{"formula": "zinc-blende BAs", "case": "Na(B) center", "xc": "r2SCAN with HSE06 band edges", "highest stable charge [e]": 1, "lowest stable charge [e]": -2}
{"formula": "Al3YN4", "sg": "Cm", "case": "B(Y) center, alloy with an ordered atomic arrangement", "xc": "r2SCAN with HSE06 band edges", "highest stable charge [e]": 2, "lowest stable charge [e]": 0.00}
{"formula": "ordered Hf0.5Zr0.5O2", "sg": "P-1", "case": "As(i) center, alloy with an ordered atomic arrangement", "xc": "r2SCAN with HSE06 band edges", "remark": "a lower state may be missing", "highest stable charge [e]": 5, "lowest stable charge [e]": -3}
{"formula": "B-Ta2O5", "case": "Ar(i) center", "xc": "r2SCAN with HSE06 band edges", "remark": "a lower state may be missing; the carriers may be the host's own; the guest may have taken a host atom's site; a further charge may be stable", "highest stable charge [e]": 3}
{"formula": "zinc-blende GaSb", "case": "H(i) center", "xc": "HSE", "highest stable charge [e]": 1, "lowest stable charge [e]": -1}
{"formula": "cristobalite-like GeSe2", "sg": "I-42d", "case": "C(Se) center", "xc": "r2SCAN+rVV10 with HSE06 band edges", "remark": "a further charge may be stable", "highest stable charge [e]": 0.00, "lowest stable charge [e]": -2}
{"formula": "wurtzite GaN", "case": "Mg(Ga) center", "xc": "r2SCAN with HSE06 band edges", "remark": "a further charge may be stable; this method missed its lab check", "highest stable charge [e]": 0.00, "lowest stable charge [e]": -1}
{"formula": "tetragonal BaTiO3", "sg": "P4mm", "case": "Si on Ti's site", "xc": "HSE", "remark": "the perfect host is probably unstable at 0 K; the carriers may be the host's own; a charge may not be stable", "highest stable charge [e]": 2}
{"formula": "zinc-blende InAs", "sg": "F-43m", "case": "interstitial Cr", "xc": "DD-RSH-CAM", "remark": "a lower state may be missing; a charge may not be stable; a further charge may be stable; this method missed its lab check", "highest stable charge [e]": 2}
{"formula": "3C-SiC", "sg": "F-43m", "case": "Al on Si's site", "xc": "r2SCAN with HSE06 band edges", "remark": "this method missed its lab check", "highest stable charge [e]": 0.00, "lowest stable charge [e]": -1}
{"formula": "rhombohedral AlLaO3", "case": "Sb(La) center", "xc": "r2SCAN with HSE06 band edges", "remark": "a further charge may be stable", "highest stable charge [e]": 2, "lowest stable charge [e]": 0.00}
{"formula": "2H-MoS2", "sg": "P63/mmc", "case": "interstitial Cu", "xc": "r2SCAN+rVV10 with HSE06 band edges", "remark": "a lower state may be missing", "highest stable charge [e]": 1, "lowest stable charge [e]": 0.00}
{"formula": "ordered Ga0.125Al0.875N", "sg": "Cm", "case": "Cr(Ga) center, alloy with an ordered atomic arrangement", "xc": "DD-RSH-CAM", "remark": "this method missed its lab check", "highest stable charge [e]": 1}
{"formula": "alpha-TeO2", "case": "W(Te) center", "xc": "DD-RSH-CAM", "remark": "a further charge may be stable", "highest stable charge [e]": 2, "lowest stable charge [e]": 0.00}
{"formula": "ferroelectric orthorhombic ZrO2", "case": "Ag(Zr) center", "xc": "DD-RSH-CAM", "highest stable charge [e]": 1, "lowest stable charge [e]": -3}
{"formula": "ζ-Nb2O5", "case": "As(Nb) center", "xc": "HSE", "remark": "the carriers may be the host's own; a charge may not be stable; a further charge may be stable", "highest stable charge [e]": 4}
{"formula": "rhombohedral Sb2Te3", "case": "As(Te) center, at the 6c position, 3 × Sb at ⟨d⟩ = 3.00 Å", "xc": "DD-RSH-CAM", "remark": "this method missed its lab check", "highest stable charge [e]": 0.00, "lowest stable charge [e]": -1}
{"formula": "baddeleyite-type HfO2", "case": "In(Hf) center", "xc": "HSE", "remark": "a charge may not be stable; not checked against measurements", "highest stable charge [e]": 2}
{"formula": "In3AlAs4", "sg": "P-43m", "case": "Na on Al's site, an ordered alloy", "xc": "r2SCAN+rVV10 with HSE06 band edges", "remark": "a further charge may be stable", "highest stable charge [e]": 0.00, "lowest stable charge [e]": -2}
{"formula": "CdI2-type HfS2", "case": "B(i) center", "xc": "DD-RSH-CAM", "remark": "a lower state may be missing; the guest may have taken a host atom's site; this method missed its lab check", "highest stable charge [e]": 3}
{"formula": "wurtzite ZnO", "sg": "P63mc", "case": "F on O's site", "xc": "HSE", "remark": "a further charge may be stable; this method missed its lab check", "highest stable charge [e]": 1, "lowest stable charge [e]": 0.00}
{"formula": "C-type Y2O3", "case": "Zn(i) center", "xc": "HSE", "remark": "a lower state may be missing; a further charge may be stable; this method missed its lab check", "highest stable charge [e]": 2}
{"formula": "cubic Sc2O3", "sg": "Ia-3", "case": "P on Sc's site, on the 8a site with 6 O neighbours at a mean 2.12 Å", "xc": "r2SCAN with HSE06 band edges", "remark": "a further charge may be stable", "highest stable charge [e]": 2, "lowest stable charge [e]": 0.00}
{"formula": "rutile (TiO2)", "case": "Cl(i) center", "xc": "r2SCAN with HSE06 band edges", "remark": "a lower state may be missing; the guest may have taken a host atom's site", "highest stable charge [e]": 1, "lowest stable charge [e]": -1}